Calculated properties

crystal; symmetry; functional; volume [Å³ per atom]
Ti₃W₂O₁₂ (titanium tungsten oxide); Pbcn; r²SCAN; 16